Computed values

monoclinic HfO2, N_{O}-Cu_{i}, charge 0, on the O site with 4 Hf at 2.14 to 2.25 Å, atom: Cu with 3 O at 1.90 to 2.40 Å, 1 N at 1.92 Å and 5 Hf at 2.56 to 2.83 Å, part of the defect by DFT (r2SCAN) => net Bader charge on Cu in the ground state 0.57 e
GaSb, point defect Y_{Ga}, charge state 0, off-center Y resembling a vacancy-interstitial pair, defect density 1e20 cm⁻³, RTA at 300 K by r2SCAN + T-matrix and Boltzmann transport (remark: this method missed its lab check) => phonon frequency f_50 at 50% of the accumulated κph 0.77 THz, MFP at the 50% point of the phonon thermal conductivity accumulation function 410 nm
the reaction CCCC(CF)O* → CCCC(C)O* + F* on Al/Cu-terminated η2-CuAl(001) (axes b < c < a) by rev-vdW-DF2 => d(C–F) at the transition state for the bond being cleaved 1.94 Å, magnitude of the imaginary frequency at the transition state in the rigid-slab approximation 199 1/cm, net QTAIM charge on the adsorbate in the transition state -3.65 e, E_ZPE(TS) − E_ZPE(IS) -0.06 eV
reaction Ir(CH2CHCHCH2)Cp(g) + 1/2 CH3CH2OH(g) → Ir(s) + CpH(g) + CH2CHCHCH2(g) + 1/2 CH3CHO(g) by ωB97M-V with measured sublimation enthalpies (remark: this method missed its lab check) => change in enthalpy on reaction, ΔH, at 298 K 0.12 eV
amorphous In-Ga-Zn-O (In:Ga:Zn = 1:2:1), O atom (bonded to 2 In and 2 Ga at 1.94 to 2.44 Å), melt-quench model no. 8, without defects by HSE06 on r2SCAN geometries (remark: such values missed their lab check; a learned potential made the glass) => ¹⁷O quadrupolar coupling constant C_Q 5.23 MHz
ordered GeSe0.25S0.75 [P-1], point defect Sb_{Ge}, ordered-alloy cell, site 2i, S coordination number 3, mean interatomic distance to these S atoms 2.44 Å by r2SCAN+rVV10 with HSE06 band edges (remark: this method missed its lab check) => highest thermodynamically stable charge state 1 e, lower limit of the stable charge states -1 e
gaseous TeH(NEtMe), name: (ethylmethylamido)hydridotellurium by binary-encounter-Bethe (BEB) theory on Hartree-Fock orbitals with an ωB97M-V threshold (remark: this method missed its lab check) => total electron ionization (EI) cross-section maximum 15.6 Å²
amorphous In-Zn-O with In:Zn = 2:1, O atom (bonded to 3 In and 1 Zn at 2.10 to 2.22 Å), melt-quench model no. 3, without defects by DFT (r2SCAN) (remark: such values missed their lab check; a learned potential made the glass) => ¹⁷O quadrupolar coupling constant C_Q -2.35 MHz, η (EFG) 0.31
amorphous In-Zn-O with In:Zn = 1:1, Zn atom (bonded to 4 O; 2.85 Å from the defect) at interstitial H (charge +1; as a hydroxyl; nearest metals In at 2.6 Å, In at 2.6 Å, In at 2.8 Å, Zn at 2.9 Å and Zn at 3.1 Å) by DFT (r2SCAN) (remark: such values missed their lab check; a learned potential made the glass) => zinc-67 quadrupolar coupling C_Q -14.8 MHz, η (EFG) 0.54
protolytic elimination of H2 from GeH3I + HI to form GeH2I2 in the gas phase by ωB97M-V//ωB97X-D3(BJ) => Eckart tunnelling correction κ for the highest-energy TS at 100 °C 1.5, Eckart tunnelling correction κ for the highest-energy TS at 200 °C 1.3, Eckart tunnelling correction κ for the highest-energy TS at 300 °C 1.2, Eckart tunnelling correction κ for the highest-energy TS at 400 °C 1.1
cubic Sc2O3 [Ia-3], point defect C_{O} by hybrid DFT (HSE06) (remark: a charge may not be stable; the host's gap may be too narrow) => ε(+/2+) − Ev 3.03 eV, Ec − ε(+/2+) 2.68 eV
adsorbate-free W(110), band of the Hf-Cl stretch of Cl bonded to Hf (one mode per cell) at the reacting site after the step HfCl4 → HfCl3* + Cl*, cell area 1.1 nm² by DFT (PBEsol) (remark: not checked against measurements; the product may have lower forms) => IR intensity per cell with the field normal to the surface 20 km/mol
amorphous In-Ga-Zn-O (In:Ga:Zn = 2:1:2), H atom (neighbours Zn at 1.84 Å (which has 3 O), In at 1.89 Å (4 O); nearest O at 2.88 and 2.92 Å) at an O vacancy holding two H (charge +2; as one H on metal and a hydroxyl; the missing O was bonded to 3 In and 1 Zn; nearest metals Zn at 1.9 Å, In at 2.1 Å, In at 2.2 Å, Ga at 3.7 Å and In at 3.8 Å) by HSE06 on r2SCAN geometries (remark: such values missed their lab check, which had only other elements; a learned potential made the glass) => electric quadrupole coupling constant C_Q of the ²H nucleus 0.053 MHz, η (EFG) 0.29
a single Co adatom on Mo(110) with Ge in a quarter of its top layer by transition-state theory on r2SCAN+rVV10 (remark: not checked against measurements; the added element's arrangement is assumed) => adatom hop rate per path along the easy diffusion direction at 25 °C 1700 s⁻¹, adatom hop rate per path along the easy diffusion direction at 100 °C 120000 s⁻¹, adatom hop rate per path along the easy diffusion direction at 250 °C 1.6e+07 s⁻¹, adatom hop rate per path along the easy diffusion direction at 400 °C 2.3e+08 s⁻¹
amorphous In-Ga-Zn oxide (In:Ga:Zn = 3:2:1), Ga atom (bonded to 4 O; 3.10 Å from the defect) at an O vacancy (charge +2; the missing O was bonded to 2 In, 1 Ga and 1 Zn; nearest metals In at 2.5 Å, Zn at 2.5 Å, In at 2.6 Å, Ga at 3.1 Å and Ga at 3.1 Å) by HSE06 on r2SCAN geometries (remark: such values missed their lab check; a learned potential made the glass) => ⁷¹Ga quadrupolar coupling constant C_Q 14.6 MHz
rutile SnO2 [P42/mnm], vacancy of O, net spin 0 μB at charge +2 and 1 μB at charge +1 by DD-r2SCAN (remark: from an extrapolated curve; such values missed their lab check) => relaxation energy in charge state +1, from the equilibrium geometry of charge state +2 0.89 eV, electron–phonon coupling strength (Huang–Rhys factor) in charge state +1, from the geometry of charge state +2 29
amorphous InGaZnO4 with a surface OH density of 6.9 nm⁻², C atom (in C4H13HfN2O; bonded to 3 H and N; one of 4 alike) of the adsorbed product of the step O-Hf(NMe2)3* + H2O → O-Hf(NMe2)2(OH)* + HNMe2 (earlier: Hf(NMe2)4 binds at O-H and loses NMe2 as HNMe2), θ = 0.86 nm⁻² by r2SCAN+rVV10 (remark: one small patch, and a learned potential made the glass; the surface is metastable, as it has a lower form; the product may have lower forms) => minimum C–H bond length 1.09 Å, d_max(C–H) 1.10 Å, d(C–N) 1.45 Å, Δz above the uppermost heavy atom of the adsorbate-free surface 2.8 Å
substrate-free Hf0.5Zr0.5O2 film 6 cation layers thick, cut parallel to the (101) plane of the tetragonal P42/nmc crystal, orientation referred to a 3.6 × 3.6 × 5.2 Å cell, alternate Hf and Zr planes, clean slab, 1 Mg replacing Hf and 1 O vacancy per 45 Å² lateral cell, dopants in the second cation plane by r2SCAN on r2SCAN+rVV10 geometries (remark: not checked against measurements; the doped film is only metastable) => Mg incorporation energy from rock salt MgO with monoclinic HfO2 formed 0.010 eV per Mg, change in vacuum-level offset upon doping (face nearer the dopants minus far face) -0.99 eV
insertion reaction SiH3N(CH3)2 + GeH2 → CH3N(CH3)SiH2GeH3 in the gas phase by transition-state theory with Eckart tunneling on ωB97M-V//ωB97X-D3(BJ) (remark: this method missed its lab check on rates; part of the path wasn't followed, so the barrier may be higher; overstated, as the saddle lies below the reactants; may be far slower at low pressure) => log10 of the bimolecular rate constant in cm³/(molecule·s) at 100 °C (high-pressure limit) -9.5, log10 of the bimolecular rate constant in cm³/(molecule·s) at 200 °C (high-pressure limit) -9.6, log10 of the bimolecular rate constant in cm³/(molecule·s) at 300 °C (high-pressure limit) -10.1, log10 of the bimolecular rate constant in cm³/(molecule·s) at 400 °C (high-pressure limit) -10.6
4H-SiC [P6_3mc], C_{Si}-Ti_{Si}, 4H, q = -1, C1 defect symmetry by DFT (r2SCAN) => interatomic distance d_C–C from the defect C, averaged over 2 adjacent C atoms (single-k-point calculation, 96-site supercell) 1.630 Å, total spin magnetic moment 1 μB
aqueous-phase ligand exchange equilibrium [Rh(H2O)6]³⁺ + C3H4N2 ⇄ [Rh(C3H4N2)(H2O)5]³⁺ + H2O, ligand, in any protonation state: pyrazole by PBE0-D3(BJ)/SMD//B3LYP-D4 with 12 explicit outer waters (remark: the same calculation in ωB97M-V/SMD missed its lab check; the method's mean absolute error on like measurements is 3.3 log units) => log10 K_assoc at T = 25 °C 11.3
amorphous Ga-Zn-O with Ga:Zn = 1:1, O atom (bonded to 1 Ga and 2 Zn; 2.71 Å from the defect) at an O vacancy with one H 2.2 Å away (charge -1; as H on metal; the missing O was bonded to 2 Ga and 2 Zn; the metals nearest to the vacant site are Ga at 1.4 Å, Ga at 1.6 Å, Zn at 2.1 Å, Zn at 2.6 Å and Zn at 2.7 Å) by DFT (r2SCAN) (remark: such values missed their lab check; a learned potential made the glass; metals trap two of the electrons) => ¹⁷O quadrupolar coupling constant C_Q 4.92 MHz, η (EFG) 0.48
fluorinated anatase TiO2(101), with 5.2 terminal F and 5.2 bridging F per nm², after adsorbing 6.9 HF per nm², reaction HF(g) → HF(surface, split or whole), 1.16 nm² surface cell by HSE06//r2SCAN+rVV10 (remark: not checked against measurements; a rebuilt layer, which a real surface needn't reach) => avg. reaction energy, zero to current coverage -0.65 eV, average reaction energy from 5.2 per nm² to this coverage -0.64 eV
(Ga, Cl) co-doped anatase TiO2 (1 Ga_Ti + 1 Cl_O in 16 f.u.), stress-free, lowest-energy arrangement identified by DFT (PBEsol) (remark: the same calculation in r2SCAN+rVV10 missed its lab check; the rutile cell can't hold a distortion that may lower it; these methods wrongly put other TiO2 phases below rutile) => relative energy (rutile = 0) -27.0 meV per formula unit
Dy2O3 [Ia-3], Au on Dy's site, on the 24d site with 6 O neighbours at a mean 2.28 Å by r2SCAN with HSE06 band edges (remark: a further charge may be stable) => highest thermodynamically stable charge state 2 e, lower limit of the stable charge states -4 e
Al2SbAs [P-4m2], interstitial Ag, an ordered alloy by HSE06 + a hydrogenic model with r2SCAN's band mass (remark: a lower state may be missing; spin-orbit coupling matters here, and is left out; less sure for a partly filled d or f shell; this method missed its lab check) => ε(0/+) − Ev 1.32 eV, Ec − ε(0/+) 0.02 eV
interstitial Fe impurity in hydrogenated silicon nitride dielectric (amorphous SiN:H, [H] = 20 at.%), net charge 0, mean of per-cell minimum-energy sites by DFT (r2SCAN) (remark: the glass is a bond-switching model; the guest binds to a flaw of the glass in some cells) => net atomic charge of Fe from Bader analysis 1.02 e, net spin moment 3.5 μB
PH3 adsorption on TiN(111) carrying a complete F overlayer in the positions of the next N plane, associative (non-dissociative) adsorption at 1.08 nm⁻² by r2SCAN+rVV10 (remark: an idealized termination) => slab deformation energy 0.00 eV, distortion energy of the adsorbate, E_dist,ads 0.00 eV, ΔE_int of the deformed adsorbate and slab -0.17 eV, Ec^nl contribution to E_ads -0.13 eV, adsorption ΔZPE 0.03 eV, highest normal-mode wavenumber of the adsorbate in the harmonic approximation 2401 1/cm
Pb2ZrTiO6 [R3m], Re on Zr's site by DFT (r2SCAN) => Q_Bader(Re), q = +3 3.08 e, Q_Bader(Re), q = +2 2.83 e, Q_Bader(Re), q = +1 2.55 e, Q_Bader(Re), q = 0 2.26 e, Q_Bader(Re), q = -1 2.09 e, Q_Bader(Re), q = -2 1.95 e
β-Ga2O3 [C2/m], vanadium (V, which isn't a vacancy) on Ga's site, on the Ga site with 6 O neighbours at a mean 2.00 Å, net spin 0 μB at charge +2 and 1 μB at charge +1, in a metastable form at charge +2 by DD-r2SCAN (remark: from an extrapolated curve; such barriers missed their lab check, and real ones can be far lower) => electron capture barrier Eb (classical, CCD, initial charge state q = +2) 1.61 eV
In2O3 in the amorphous state, In atom (with a share of the trapped electrons; neighbours O at 2.09, 2.09, 2.14 and 2.63 Å; nearest metal In at 2.88 Å; 2.19 Å from the defect) at an O vacancy (charge 0; the missing O was bonded to 4 In; nearest metals In at 1.7 Å, In at 2.2 Å, In at 2.3 Å, In at 2.6 Å and In at 3.8 Å) by DFT (r2SCAN) (remark: a learned potential made the glass; it may ionize in a larger cell; includes a lasting rearrangement of the glass) => change in s-orbital occupation in the atomic sphere relative to the same atom in the defect-free structure 0.13
substitutional nitrogen (N_O) with additional fluorine near the a-SiO2/a-InGaZnO4 heterointerface, 6.5 Å deep in a-InGaZnO4, measured from interface 1 by HISS (remark: one site in one model; a metastable level in HSE06; includes a wider rearrangement of the stack; an unsure charge correction; the same calculation in HSE06 missed its lab check) => defect level (+6/+5) above EV of a-InGaZnO4 2.08 eV